First-principles data

* Al<sub>2</sub>NiTi<sub>3</sub>ZrHf<sub>2</sub> in Pm: SCAN (remark: doubtful: it includes the strain energy of another functional's geometry) energy of mixing from Hf3Ti3NiAl2 and Zr3Ti3NiAl2 in the Amm2 structure 3.902 meV/atom